Computed values

With ωB97M-V/SMD//B3LYP-D4 with no outer waters, we obtain for the aqueous species Al(C4H4O6)(H2O)4⁺ (octahedral, singlet, ligand bound by 1 alcohol O and 1 carboxyl O, protonated at alcohol O and carboxyl O; ligand, in any protonation state: L-tartrate) a Wiberg bond order from Al to the ligand's alcohol O of 0.48, a Wiberg bond index (WBI) for Al–O(carboxyl) of 0.42, a minimum Al–water Wiberg bond order of 0.34 and a max. WBI(Al–OH2) of 0.36.